First-principles data

1. ZnAc<sub>2</sub>O<sub>4</sub> (P4<sub>2</sub>/ncm, No. 138): HSE06 computed E<sub>g</sub> 3.1 eV
2. MnLiP<sub>3</sub>O<sub>9</sub> (P2<sub>1</sub>2<sub>1</sub>2<sub>1</sub>, No. 19): r²SCAN (remark: the magnetic order is undecided) maximum local moment m<sub>max</sub> 4.24 Bohr magnetons, saturation magnetization 0.00 T, energy by which FM order is favored over the best competing order 0.0 meV per magnetic atom
3. KNa5Ba3O6 (P21/m), (001) surface: r²SCAN+rVV10 semilocal ionisation potential IP = E<sub>vac</sub> − E<sub>V</sub> 1.96 eV, electron affinity E<sub>ea</sub> calculated with a semilocal XC functional -1.18 eV
4. Co3Ir (Amm2), (100) surface, slab: large: r²SCAN oxygen adsorption energy calculated with the r²SCAN functional 0.18 eV
5. Mg<sub>3</sub>Si<sub>4</sub>H<sub>4</sub>Br<sub>6</sub> (P-3m1, No. 164): r²SCAN shear modulus of elasticity 11 GPa, Young's modulus 26 GPa
6. BaY2SnOS (P4/nmm): r²SCAN+rVV10 formation energy -2.2 eV per atom
7. Al<sub>8</sub>Mn<sub>3</sub>ZnO<sub>16</sub>(110) surface (P-4m2, No. 115): r²SCAN+U surface energy per unit area 1.6 J/m^2
8. FeB(010) surface (Cmcm, No. 63), slab: large: r²SCAN fluorine adsorption energy calculated with the r²SCAN functional -0.45 eV
9. GaNi<sub>3</sub>Mn<sub>2</sub> (C2/m, No. 12): r²SCAN magnetic moment 1.6 μB per atom
10. TaLaBa<sub>2</sub>O<sub>6</sub> (P2<sub>1</sub>/c, No. 14): HSE06 computed smallest direct band-gap energy E<sub>g</sub>,dir 5.21 eV, volumetric mass density 7.13 g/cm^3, energy above the convex hull of competing phases -14 meV/atom
11. Bi<sub>2</sub>Y<sub>4</sub>S<sub>9</sub> (C2/m, No. 12): HSE06+D3 volume per atom 24 A^3/atom
12. Al<sub>4</sub>Cu<sub>3</sub>O<sub>8</sub>(10-1) surface (P2<sub>1</sub>/c, No. 14): r²SCAN+U surface energy per unit area 1.3 J/m^2